## β-Si3N4 [P63/m, hexagonal], Rh_i, charge 0, spin 1/2, about C1 symmetry, nucleus: N with 3 Si at 1.75 Å and 1 Rh at 2.38 Å, 2.38 Å from the atom with the most spin
HSE06 results
¹⁴N HFC principal value Aii (lowest in magnitude): 3.94 MHz
principal component of A(¹⁴N) with the second-largest magnitude: 4.05 MHz
largest-magnitude principal value of the ¹⁴N hyperfine tensor: 8.54 MHz
core contribution to A_iso(¹⁴N): -1.08 MHz

## hexagonal GaN, Ge_Ga-N_i pair, charge +1, spin 1/2, about C1 symmetry, nucleus: N with 4 Ga at 1.93 to 1.96 Å, 2.82 Å from the atom with the most spin
HSE06 results
¹⁴N HFC principal value Aii (lowest in magnitude): 6.18 MHz
principal component of A(¹⁴N) with the second-largest magnitude: 6.23 MHz
largest-magnitude principal value of the ¹⁴N hyperfine tensor: 12.1 MHz
core contribution to A_iso(¹⁴N): -1.80 MHz

## wurtzite AlN, Sr_Al, charge +1, spin 1, about Cs symmetry, nucleus: N with 3 Al at 1.90 to 1.94 Å and 1 Sr at 2.30 Å, with the most spin, mean of 2 alike
HSE06 results
¹⁴N HFC principal value Aii (lowest in magnitude): -5.69 MHz
principal component of A(¹⁴N) with the second-largest magnitude: -5.94 MHz
largest-magnitude principal value of the ¹⁴N hyperfine tensor: 48.7 MHz
core contribution to A_iso(¹⁴N): -18.2 MHz

## c-BN, V_B-H_i pair, charge +1, spin 3/2, about C3v symmetry, nucleus: N with 3 B at 1.53 Å, with the most spin, mean of 3 alike
HSE06 results
remark: a state with opposed spins is lower; not HSE06's ground state
¹⁴N HFC principal value Aii (lowest in magnitude): -0.20 MHz
principal component of A(¹⁴N) with the second-largest magnitude: -0.23 MHz
largest-magnitude principal value of the ¹⁴N hyperfine tensor: 36.8 MHz
core contribution to A_iso(¹⁴N): -12.4 MHz